Calculated properties

Calculations on a surface Al atom (bonded to 8 Al, and to C of the adsorbate; level with the adsorbate-free surface's top heavy atom; one of 2 alike) beside the adsorbed product of the step Co(C5H5)(CO)* → Co(C5H5)* + CO* (earlier: CoCp(CO)2 dissociates at its bond to CO) on Al(111) (clean surface) (surface concentration Γ = 0.91 nm⁻²) with r²SCAN+rVV10 (remark: the product may have lower forms) yield a shortest Al–Al bond of 2.70 Å, a max. Al-Al bond distance of 2.86 Å and a r(Al_surf–C_ads) of 2.10 Å.